Simulation summary

Within a learned potential, harmonic, on a structure that the potential relaxed and DFT didn't, Sr24MnHf3O32 (Pm-3m) is found to have a lowest Γ-point optical phonon frequency from a machine-learned potential (negative if imaginary) of 76 cm^-1, an ω_max(Γ) (MLIP, no LO-TO splitting) of 588 cm^-1, a phonon ω_min over cell-doubling q (ML potential, < 0 if imaginary) of 50 cm^-1, a most negative phonon frequency (MLIP, 0 if no imaginary modes) of 0 cm^-1, a highest phonon frequency from a machine-learned interatomic potential of 588 cm^-1 and an average phonon frequency from a machine-learning interatomic potential of 265 cm^-1.
Within a learned potential, harmonic, on a structure that the potential relaxed and DFT didn't, Y2O2(O2) (C2/m) is found to have a lowest Γ-point optical phonon frequency from a machine-learned potential (negative if imaginary) of 141 cm^-1, an ω_max(Γ) (MLIP, no LO-TO splitting) of 907 cm^-1, a phonon ω_min over cell-doubling q (ML potential, < 0 if imaginary) of 84 cm^-1, a most negative phonon frequency (MLIP, 0 if no imaginary modes) of 0 cm^-1, a highest phonon frequency from a machine-learned interatomic potential of 907 cm^-1 and an average phonon frequency from a machine-learning interatomic potential of 354 cm^-1.
Within a learned potential, harmonic, on a structure that the potential relaxed and DFT didn't, Ca48SnGe7O64 (Fm-3m) is found to have a lowest Γ-point optical phonon frequency from a machine-learned potential (negative if imaginary) of 108 cm^-1, an ω_max(Γ) (MLIP, no LO-TO splitting) of 594 cm^-1, a phonon ω_min over cell-doubling q (ML potential, < 0 if imaginary) of 77 cm^-1, a most negative phonon frequency (MLIP, 0 if no imaginary modes) of 0 cm^-1, a highest phonon frequency from a machine-learned interatomic potential of 632 cm^-1 and an average phonon frequency from a machine-learning interatomic potential of 331 cm^-1.
Within a learned potential, harmonic, on a structure that the potential relaxed and DFT didn't, Hg7Zn24SnSe32 (Cm) is found to have a lowest Γ-point optical phonon frequency from a machine-learned potential (negative if imaginary) of 8 cm^-1, an ω_max(Γ) (MLIP, no LO-TO splitting) of 241 cm^-1, a phonon ω_min over cell-doubling q (ML potential, < 0 if imaginary) of -8 cm^-1, a most negative phonon frequency (MLIP, 0 if no imaginary modes) of -8 cm^-1 and a highest phonon frequency from a machine-learned interatomic potential of 251 cm^-1.
Within a learned potential, harmonic, on a structure that the potential relaxed and DFT didn't, Sc4TeS2 (Cmcm) is found to have a lowest Γ-point optical phonon frequency from a machine-learned potential (negative if imaginary) of -77 cm^-1, an ω_max(Γ) (MLIP, no LO-TO splitting) of 416 cm^-1, a phonon ω_min over cell-doubling q (ML potential, < 0 if imaginary) of -78 cm^-1, a most negative phonon frequency (MLIP, 0 if no imaginary modes) of -78 cm^-1 and a highest phonon frequency from a machine-learned interatomic potential of 417 cm^-1.
Within a learned potential, harmonic, on a structure that the potential relaxed and DFT didn't, pyroxene-type BiGaO3 is found to have a lowest Γ-point optical phonon frequency from a machine-learned potential (negative if imaginary) of 24 cm^-1, an ω_max(Γ) (MLIP, no LO-TO splitting) of 765 cm^-1, a phonon ω_min over cell-doubling q (ML potential, < 0 if imaginary) of 14 cm^-1, a most negative phonon frequency (MLIP, 0 if no imaginary modes) of 0 cm^-1, a highest phonon frequency from a machine-learned interatomic potential of 765 cm^-1 and an average phonon frequency from a machine-learning interatomic potential of 326 cm^-1.
CrSb7As24Te48 (Cm) was studied in a learned potential, harmonic, on a structure that the potential relaxed and DFT didn't, where its lowest Γ-point optical phonon frequency from a machine-learned potential (negative if imaginary) equals 19 cm^-1, its ω_max(Γ) (MLIP, no LO-TO splitting) equals 234 cm^-1, its phonon ω_min over cell-doubling q (ML potential, < 0 if imaginary) equals 8 cm^-1, its most negative phonon frequency (MLIP, 0 if no imaginary modes) equals 0 cm^-1, its highest phonon frequency from a machine-learned interatomic potential equals 234 cm^-1 and its average phonon frequency from a machine-learning interatomic potential equals 107 cm^-1.
Ba3Y2O6 (I4/mmm) was studied in a learned potential, harmonic, on a structure that the potential relaxed and DFT didn't, where its lowest Γ-point optical phonon frequency from a machine-learned potential (negative if imaginary) equals 46 cm^-1, its ω_max(Γ) (MLIP, no LO-TO splitting) equals 585 cm^-1, its phonon ω_min over cell-doubling q (ML potential, < 0 if imaginary) equals -84 cm^-1, its most negative phonon frequency (MLIP, 0 if no imaginary modes) equals -84 cm^-1 and its highest phonon frequency from a machine-learned interatomic potential equals 677 cm^-1.
Within a learned potential, harmonic, on a structure that the potential relaxed and DFT didn't, Mn3Co8Si5 (Pm-3m) is found to have a lowest Γ-point optical phonon frequency from a machine-learned potential (negative if imaginary) of 164 cm^-1, an ω_max(Γ) (MLIP, no LO-TO splitting) of 386 cm^-1, a phonon ω_min over cell-doubling q (ML potential, < 0 if imaginary) of 99 cm^-1, a most negative phonon frequency (MLIP, 0 if no imaginary modes) of 0 cm^-1, a highest phonon frequency from a machine-learned interatomic potential of 386 cm^-1 and an average phonon frequency from a machine-learning interatomic potential of 251 cm^-1.
Within a learned potential, harmonic, on a structure that the potential relaxed and DFT didn't, Lu3AlO6 (R-3) is found to have a lowest Γ-point optical phonon frequency from a machine-learned potential (negative if imaginary) of 97 cm^-1, an ω_max(Γ) (MLIP, no LO-TO splitting) of 673 cm^-1, a phonon ω_min over cell-doubling q (ML potential, < 0 if imaginary) of 69 cm^-1, a most negative phonon frequency (MLIP, 0 if no imaginary modes) of 0 cm^-1, a highest phonon frequency from a machine-learned interatomic potential of 702 cm^-1 and an average phonon frequency from a machine-learning interatomic potential of 359 cm^-1.